- amino-functionalized HfO2(001) (monoclinic phase, μ-NH2 coverage 3.8/nm², μ-OH coverage 3.8/nm²), reaction O-H* + MoO2Cl2 → O-MoO2Cl* + HCl, slab cell with a surface area of 1.06 nm²: r²SCAN+rVV10 (remark: the slab has a lower form) length of the new Mo-O bond in the product 2.22 Å